Simulation summary

compound; space group; case; functional; work of adhesion to Cu(111) by r2SCAN+rVV10 [J/m²]; wetting ratio with Cu(111) by r2SCAN+rVV10
PrIr4Ga; Pmma; partner: Cu(111); r²SCAN+rVV10; 3.97; 1.07